Calculated properties

AlMg5 (space group P-62m) was studied in r2SCAN, where its L* equals 96, its CIELAB a* equals 0.00, its b* (CIELAB color) equals 0.00 and its colour coordinate C* (CIELAB) equals 0.00.
ordered Mg0.5Zn0.5WN2 (space group P-3m1) was studied in r2SCAN, where its number of electrons in occupied 3d states per Zn atom equals 10, its occupied Zn 3d band centre relative to the VBM equals -7.79 eV, its number of electrons in occupied 5d states per W atom equals 4.1, its occupied W 5d band centre relative to the VBM equals -4.62 eV, its number of electrons in occupied 2p states per N atom equals 4.4 and its occupied N 2p band centre relative to the VBM equals -5.25 eV.
C10H7NS (space group P-1) was studied in r2SCAN+rVV10, where its average volume of carbon atoms by Bader partitioning equals 10.4 Å3, its average volume of hydrogen atoms by Bader partitioning equals 6.7 Å3, its average volume of nitrogen atoms by Bader partitioning equals 23.7 Å3 and its average volume of sulfur atoms by Bader partitioning equals 25.9 Å3.
Within r2SCAN, Co23B6 (space group Fm-3m) is found to have a B atomic magnetic moment μ(B) of -0.11 μ_B.
Within r2SCAN, Ir2Ni (space group I4/mmm) is found to have an absorptive part ε2 of the interband dielectric function averaged from 800 to 2500 nm of 86.
Ga4Zn3Ag4 (space group Pmmm) was studied in r2SCAN, where its interband contribution to ε2 at 3 eV equals 8.7 and its interband contribution to ε2 at 5 eV equals 3.2.
Within r2SCAN, InAuPt2 (space group Pmmm) is found to have an average volume of platinum atoms by Bader partitioning of 18.3 Å3, an average volume of gold atoms by Bader partitioning of 17.1 Å3 and an average volume of indium atoms by Bader partitioning of 13.7 Å3.
Within r2SCAN, Ru2SrNaO8 (space group I-4) is found to have an enthalpy of formation of -1.48 eV per atom.